Computed values

r2SCAN on r2SCAN+rVV10 geometries run on θ-TaN(0001), with a full layer of NH in the places of the next N, Ta atom (in Cl3H2NTa; bonded to N and 3 Cl, and to N of the surface) of the adsorbed product of the step N-TaCl4* + NH2 → N-TaCl3(NH2)* + Cl (earlier: TaCl5 binds at N-H and loses Cl as HCl), coverage 1.12 per nm² (remark: an idealized termination; the product may have lower forms) finished: ground-state QTAIM charge of Ta = 2.50 e, final-state Bader charge of Ta, including the core-hole charge = 2.05 e, ΔN_Bader of the adsorbate (core-hole state minus ground state, overestimates charge transfer) = 1.18
HSE06 on r2SCAN geometries run on amorphous gallium zinc oxide with an atomic Ga:Zn ratio of 5:1, O atom (bonded to 3 Ga; 2.81 Å from the defect) at an O vacancy with one H 3.9 Å away (charge +1; as H on metal; the missing O was bonded to 3 Ga; the metals nearest to the vacant site are Ga at 1.8 Å, Ga at 2.1 Å, Ga at 2.4 Å, Ga at 2.9 Å and Ga at 3.2 Å) (remark: such values missed their lab check; a learned potential made the glass) finished: ¹⁷O QCC (C_Q) = 6.29 MHz
ωB97M-V/SMD//B3LYP-D4 run on second transition state in the aqueous cleavage of the Si-C bond of Si(OH)2F-CH3 (a cluster model of a low-k organosilicate) by water (helped by NH3), 3 further explicit waters, etchant at 1 mol/L, associative path; at this point: Si-C breaks and H transfer finished: Wiberg bond index of the Si–C bond to the leaving group = 0.24, intrinsic atomic orbital (IAO) charge on the Si center = 1.92 e, charge of the departing C atom in the intrinsic atomic orbital basis = -0.98 e
HSE06 hybrid DFT run on 4H-CSi, phosphorus on the silicon site next to vanadium on the silicon site, in its lowest form at each charge (remark: the pair may not be bound; not checked against measurements) finished: (2+/+) CTL above the VBM = 0.54 eV, pressure coefficient of the (+2/+1) charge transition level with respect to the valence band edge = 10 meV/GPa, d(E_C − E_T)/dp, +2/+1 level = -8 meV/GPa
HSE06 ΔSCF on r2SCAN geometries run on α-quartz SiO2 (P3221), Zr on Si's site next to interstitial Cu, charge +1, atom: Cu with 4 O at 2.03 to 2.14 Å, part of the defect (remark: such values missed their lab check, which had only other elements) finished: ΔE_B(Cu 2p) relative to Cu_i (q = +1) = -0.35 eV
HSE06 (partly with r2SCAN force constants) + T-matrix and Boltzmann transport run on zinc selenide ZnSe, phosphorus on the selenium site, charge -1, no free-carrier scattering, 1e20 defects/cm³, 300 K, relaxation-time approximation (remark: the same calculation in r2SCAN missed its lab check on dopants that give free carriers; the defect's scattering is probably a little low) finished: upper cutoff frequency for 50% of the cumulative phonon thermal conductivity = 1.4 THz, phonon mean free path at 50% cumulative thermal conductivity = 110 nm
r2SCAN meta-GGA run on GaAlAs2 (P-4m2) with Mg on 3.12% of the Al sites (3.4×10²⁰ cm⁻³), ordered alloy, periodic array of neutral dopants, at the undoped r2SCAN lattice (remark: not checked against measurements) finished: Δ(E_V − E_F) due to SOC for the undoped host with rigid bands at the same hole concentration p = 0.074 eV
HSE06 on r2SCAN geometries run on amorphous gallium zinc oxide with an atomic Ga:Zn ratio of 1:5, Zn atom (bonded to 4 O; to 5 O without the defect; 2.79 Å from the defect) at interstitial H (charge +1; as a hydroxyl; nearest metals Zn at 2.4 Å, Zn at 2.4 Å, Zn at 2.5 Å, Zn at 2.6 Å and Zn at 2.8 Å) (remark: such values missed their lab check; a learned potential made the glass; includes a lasting rearrangement of the glass) finished: ⁶⁷Zn quadrupolar coupling constant C_Q = 27.8 MHz
HSE06 ΔSCF on r2SCAN+rVV10 geometries run on Si0.5Ge0.5(100), with OH on each dimer's Si and H on its Ge, on alternate sides of the row, O atom (bonded to 2 Si of the surface) of adsorbed atomic O, coverage 0.82 per nm² (remark: one random arrangement of the alloy; a bond of the surface opens) finished: O 1s core-level binding energy (CLBE, from the surface's pre-adsorption vacuum level, aligned to one measured peak) = 535.55 eV
HSE06 hybrid DFT run on corundum (Al2O3), tantalum interstitial, charge 0, spin 1/2, about C1 symmetry, nucleus: O with 3 Al at 1.83 to 1.93 Å and 1 Ta at 2.16 Å, 2.16 Å from the atom with the most spin finished: principal component of A(¹⁷O) with the smallest absolute value = 2.34 MHz, intermediate-magnitude principal value of the ¹⁷O hyperfine tensor = 4.27 MHz, ¹⁷O A-tensor eigenvalue of largest magnitude = -10.5 MHz, core contribution to the ¹⁷O Fermi contact term = 2.50 MHz
rev-vdW-DF2//r2SCAN+rVV10 run on unpassivated clean InAs(110) surface, reaction PH3(g) → PH2* + H* (dissociative adsorption; PH2 goes to the In atom and H to the As atom) at two bonded surface atoms (bare In and bare As), 1.57 nm² cell (remark: r2SCAN+rVV10 missed its lab check on barriers) finished: activation barrier relative to the adsorbed state = 1.36 eV, transition state energy with respect to the isolated reactants = 0.79 eV, reverse activation barrier E_a(rev) = 1.13 eV
PBEsol on r2SCAN geometries run on molybdenum phosphide MoP (P-6m2), beryllium on the molybdenum site, rich limits set by the pure elements or spontaneous vacancies, ignoring other compounds (remark: not checked against measurements) finished: defect formation energy of dissolved Be, Mo-rich chemical potentials, bulk Be reference = 2.78 eV, defect formation energy of dissolved Be, P-rich chemical potentials, bulk Be reference = 1.26 eV
DFT (PBEsol) run on Si(100)-(2×1):H with one H bonded to each Si of every dimer, band of the bend of CH bonded to two C (the 6th highest in wavenumber of 9 such; one mode per cell) at the reacting site after the step Si-H* + SiPh(OMe)3 → Si-SiPh(OMe)2* + MeOH, 1.2 nm² cell (remark: not checked against measurements; the product may have lower forms) finished: IR intensity per cell from the dynamic dipole normal to the surface = 0.0 km/mol
r2SCAN meta-GGA run on amorphous In-Ga oxide (In:Ga = 2:1), In atom (bonded to 6 O; 2.77 Å from the defect) at interstitial H (charge -1; as a hydroxyl; nearest metals Ga at 2.3 Å, Ga at 2.4 Å, In at 2.6 Å, In at 2.8 Å and Ga at 3.0 Å) (remark: not checked against measurements; a learned potential made the glass; it may ionize in a larger cell; metals trap two of the electrons, and in HSE06 such forms are almost never as stable as charge +1; includes a lasting rearrangement of the glass; without the cell's charged background, about 0.2 eV higher per unit of positive charge; with the core hole its sign may differ) finished: ΔE_B(In 1s, initial state) with respect to the pristine-film In average = -0.01 eV, In 1s binding energy shift in the initial-state approximation, relative to the same atom without the defect = 0.23 eV
r2SCAN meta-GGA run on amorphous In-Ga-Zn-O (In:Ga:Zn = 1:4:1), H atom (of a hydroxyl; nearest O at 0.983 and 1.86 Å; its O has Ga at 1.97 Å (which has 4 O), Ga at 1.97 Å (5 O)) at interstitial H (charge +1; as a hydroxyl; nearest metals Ga at 2.4 Å, Ga at 2.4 Å, Ga at 2.7 Å, In at 3.1 Å and Ga at 3.1 Å) (remark: such values missed their lab check, which had only other elements; a learned potential made the glass) finished: C_Q(²H) = 0.238 MHz, electric field gradient asymmetry parameter = 0.14
HSE06 hybrid DFT run on V_O + H near the interface of m-HfO2(001) on amorphous SiO2, 0.7 Å into the monoclinic HfO2 from interface 1 (remark: one site in one model; the defect moves or rebonds away from this site; its rebonding leaves an atom further out short of a bond; includes a wider rearrangement of the stack; not checked against measurements) finished: binding energy (positive if bound) relative to interstitial H 4.7 Å into the monoclinic HfO2 (Fermi level at the CBM of monoclinic HfO2) = 0.56 eV
ωB97M-V/SMD//B3LYP-D4 with no outer waters run on uncharged aqueous species [Te(C4H4O6)(OH)2], seesaw, singlet, ligand bound by 1 alcohol O and 1 carboxyl O, protonated at alcohol O and carboxyl O; ligand, in any protonation state: L-tartrate finished: Te IAO atomic charge = 2.13 e, total IAO partial charge on L-tartrate = -1.23 e, average IAO charge per hydroxide ligand = -0.45 e, maximum hydrogen IAO charge = 0.426 e
LAK on r2SCAN geometries run on amorphous gallium zinc oxide with an atomic Ga:Zn ratio of 1:1, Zn atom (bonded to 4 O; 3.32 Å from the defect) at interstitial H (charge -1; as H on metal; nearest metals Zn at 1.6 Å, Zn at 1.8 Å, Ga at 3.1 Å, Ga at 3.1 Å and Zn at 3.3 Å) (remark: such values missed their lab check; a learned potential made the glass; usually not the lowest form at this charge) finished: ⁶⁷Zn quadrupolar coupling constant C_Q = -21.7 MHz
PBEsol on HSE06 geometries run on wurtzite GaN (P63mc), Be on Ga's site next to a vacancy of Ga, charge -2, spin 1, about C1 symmetry, nucleus: Ga with 4 N at 1.92 to 1.97 Å, 1.92 Å from the atom with the most spin (remark: the sign means little, as η is near 1) finished: ⁶⁹Ga quadrupolar coupling constant C_Q = -14.9 MHz
r2SCAN with HSE06 band edges + a polaron self-interaction correction run on ScAl7N8 (Cm), Li on Sc's site, an ordered alloy, in the growth that favours it most, with chemical potentials relative to the elements of -0.56 eV for Li and -3.33 eV for Sc (remark: the host itself is unstable; the chemical potentials are unsure; not checked against measurements) finished: formation energy (charge -1, Fermi level at VBM) = 4.51 eV
r2SCAN+rVV10//rev-vdW-DF2 run on Si3H8* → SiH3SiH2* + SiH3* step on a mixed Co/Si-terminated CoSi(100) slab carrying 2.6 co-adsorbed acac per nm², 1.56 nm² cell, acac: acetylacetonate (remark: not checked against measurements; an adsorbate has partly split; it may split as it lands; the slab's lower magnetic state isn't used) finished: reaction energy for separately adsorbed reactants and products = 0.39 eV
r2SCAN ΔSCF on r2SCAN+rVV10 geometries run on clean CoSi2(111) surface with Si–Co–Si trilayer termination, C atom (bonded to H, 2 C and Hf) of intact adsorbed HfCp(NMe2)3, coverage 0.91 per nm² (remark: not checked against measurements; partly dissociated, with a bond stretched by over 18%; the hole is probably overscreened in this small cell; a charge-transfer final state, so the main line may lie higher) finished: core-level C 1s binding-energy shift (relative to C bonded to H, 2 C and Hf in gaseous HfCp(NMe2)3, after adding the adsorbate-free surface's work function) = -0.60 eV, final-state (screening) part of the C 1s shift (relative to C bonded to H, 2 C and Hf in gaseous HfCp(NMe2)3, after adding the adsorbate-free surface's work function) = -1.41 eV
ωB97M-V/SMD//B3LYP-D4 run on second intermediate in the aqueous cleavage of the Hf-N bond of HfF3-NHHf(OH)3 (a cluster model of the oxidised surface of a nitride of Hf) by H2O2 (keeping its O-O bond), 3 further explicit waters, etchant at 1 mol/L, a path on which the metal first binds the new group; at this point: with the bond whole and a new group other than water on the metal finished: Wiberg bond index of the Hf–N bond to the leaving group = 0.45, intrinsic atomic orbital (IAO) charge on the Hf center = 1.79 e, charge of the departing N atom in the intrinsic atomic orbital basis = -1.00 e
PBEsol ΔSCF on r2SCAN geometries run on amorphous SiO2 between W(110) electrodes with 1.8 more O per nm², O atom (bonded to 1 Si at 1.60 Å and 1 La at 2.20 Å with an angle of 137°; bonded to the added La; 4.5 Å into the amorphous SiO2 from the electrode's outer plane) at La on Si's site (3.0 Å into the amorphous SiO2 from the electrode's outer plane) in a stack (remark: atoms' shifts narrowly missed their lab check; one small model of the interface; the stack has a lower, rebuilt form; includes a wider rearrangement of the stack; atoms move off their sites) finished: ΔE_B(O 1s) relative to the same atom in the defect-free system = -1.98 eV, initial-state contribution to the O 1s core-level shift relative to the same atom without the defect = -1.31 eV, core-hole screening contribution to the O 1s shift with respect to the same atom in the absence of the defect = -0.67 eV
optB88-vdW on rev-vdW-DF2 geometries run on clean NiAl(110) surface, ordered monolayer of the amine C4H11N (R-NH2 → RNH2*, R = butyl) (remark: not checked against measurements; a small difference, which magnifies errors) finished: incremental reaction energy per added molecule (3.46 → 4.33 nm⁻², negative if exothermic) = -0.8 eV
rev-vdW-DF2 with HSE06 band edges run on S3SeZn4 (P-43m), gallium on the zinc site, an ordered alloy, with the pure elements as reservoirs (remark: not checked against measurements) finished: defect formation enthalpy with the Fermi energy at midgap = 0.40 eV, lowest-formation-energy charge state at midgap = 1 e
r2SCAN+rVV10 run on anatase TiO2 co-doped with 1 Ga and 1 V on Ti sites per 16 formula units, lowest arrangement found, stress-free, space group P1, the ideal anatase cell's axes a ≤ b (remark: not checked against measurements; includes local shifts around the defects) finished: mean Ti polar displacement along the a axis = 0.006 angstrom, average b-axis polar displacement of titanium atoms = 0.003 angstrom, average polar displacement of Ti along c = 0.001 angstrom
r2SCAN ΔSCF run on TiN(001)/a-SiO2/TiN(001) stack with 1.7 extra O atoms per nm², Si atom (bonded to 2 O at 1.66 to 1.75 Å, 1 N at 1.90 Å and 1 Ti at 2.57 Å; 3.4 Å from the defect's centre; 2.0 Å into the amorphous SiO2 from the electrode's outer plane) at F on O's site (2.0 Å into the amorphous SiO2 from the electrode's outer plane) in a stack (remark: atoms' shifts narrowly missed their lab check; one small model of the interface; the frozen core made Si's shifts 12% too large in test molecules) finished: ΔE_B(Si 2p) relative to the same atom in the defect-free system = -1.70 eV
ωB97M-V/C-PCM//B3LYP-D4 run on Si–O bond cleavage in Si(GeH3)3-OH (a cluster model of SiGe) by HF in aqueous solution, 3 further explicit waters, etchant at 1 mol/L, associative path (remark: this method missed its lab check; the change with temperature is unreliable) finished: base-10 logarithm of the per-bond Eyring rate in s⁻¹ at 80 °C and an etchant concentration of 1 mol L⁻¹ = 0.8
LAK with a full core hole on r2SCAN geometries run on amorphous In-Ga-Zn-O (In:Ga:Zn = 1:3:2), O atom (of a hydroxyl; neighbours Ga at 1.88 Å (which has 5 O), Zn at 1.96 Å (4 O); H at 1.002 Å; 1.0 Å from the defect) at interstitial H (charge +1; as a hydroxyl; nearest metals Zn at 2.3 Å, Ga at 2.3 Å, Zn at 2.8 Å, Ga at 2.9 Å and Ga at 3.0 Å), 1 eV broadening, energy scale calibrated to ZnO's measured peak (remark: such values missed their lab check; a learned potential made the glass; includes a lasting rearrangement of the glass) finished: O K-edge absorption onset at a cross section of 0.25 Mb = 534.07 eV, centre of gravity of the oxygen K-edge X-ray absorption spectrum over 528–548 eV = 539.36 eV, X-ray energy at which the O K-edge absorption has its only peak = 538.9 eV
RPBE//r2SCAN+rVV10 run on F-covered Au(111) at a coverage of 27.5 F atoms/nm², starting from the clean surface, reaction F(g) → F(surface), 0.87 nm² cell (remark: r2SCAN+rVV10 missed its lab check; a rebuilt layer, which a real surface needn't reach) finished: integral reaction energy at this coverage, averaged from zero coverage = -2.27 eV
HSE06 on r2SCAN geometries run on amorphous In-Ga-Zn-O (In:Ga:Zn = 1:1:4), O atom (bonded to 1 In, 1 Ga and 1 Zn; to 1 In, 1 Ga and 2 Zn without the defect; 2.86 Å from the defect) at an O vacancy holding one H (charge +1; as H on metal; the missing O was bonded to 1 In and 2 Zn; nearest metals Zn at 1.7 Å, Zn at 1.7 Å, Zn at 2.8 Å, In at 3.0 Å and In at 3.3 Å) (remark: such values missed their lab check; a learned potential made the glass; includes a lasting rearrangement of the glass) finished: ¹⁷O QCC (C_Q) = 3.60 MHz